DFT results

When a 2D form of MnAsSe4 [C2/m] (layer count 2) is calculated with DFT-LDA, the cleavage energy is 0.27 J/m2.
When La3AlGa3 [Imm2] is calculated with DFT (r2SCAN), the density of states within about 0.4 eV of the Fermi level is 0.745 states/eV per atom, the shear modulus (Hill average) is 32.85 GPa, the Young's modulus (Hill average) is 82.17 GPa, the energy of mixing from La3Ga4 and La3Al4 in the Immm structure is -13.91 meV/atom, the Poisson's ratio (Hill average) is 0.251 and the longitudinal speed of sound in a polycrystal is 4.123 km/s.
We ran hybrid DFT (HSE06) on the P_Ag defect in tetragonal AgGaS2 (site fraction 1/10) (remark: doubtful: it includes the strain energy of another functional's geometry) and found that its substitution energy is 2.92 eV.
When Ba2MoO4 [I4/mmm] is calculated with DFT (PBEsol), the volume is 15.1 Å³/atom.
We ran hybrid DFT (HSE06) on the (110) surface of NiO2F [C2221] (7.9 Å film) (remark: doubtful: it includes the strain energy of another functional's geometry) and found that its surface energy is -1.39 J/m2.
We ran DFT (PBEsol) on the Er_Sr defect in tausonite (SrTiO3) (site fraction 1/8) (remark: doubtful: the cell's symmetry or starting geometry may have kept it from a lower structure) and found that its substitution energy is -0.05 eV.
We ran hybrid DFT (HSE06) on Sc3Pt2Ag3 [P-62m] and found that its elastic constant C33 is 124.5 GPa, its elastic constant C44 is 43.88 GPa, its Poisson's ratio (Hill average) is 0.329, its longitudinal speed of sound in a polycrystal is 4.043 km/s, its transverse speed of sound in a polycrystal is 2.041 km/s and its elastic Debye temperature is 254.9 K.
We ran SOGGA11 on the Cd_Zn defect in AgZnGa [I4mm] (site fraction 1/9) (remark: doubtful: it includes the strain energy of another functional's geometry) and found that its substitution energy is 0.18 eV.